DFT results

CsGa7 (space group R-3m) by r2SCAN + SOC (remark: The undoped crystal's own electrons and holes change the coefficient by 10 μV/K or more up to 10²⁰ per cm³ at 300 K, up to 10²⁰ at 600 K and up to 10²⁰ at 900 K, and the second set's often at heavier doping and lower temperature too. Those values, of which some even have their sign reversed, hang on the overlap, and on giving electrons and holes the same relaxation time. r2SCAN can close a real gap. HSE06 gives these bands no gap) => Seebeck coefficient S (undoped, DOS scattering, 300 K) 44 uV/K, Seebeck coefficient S (undoped, DOS scattering, 600 K) 106 uV/K, Seebeck coefficient S (undoped, DOS scattering, 900 K) 104 uV/K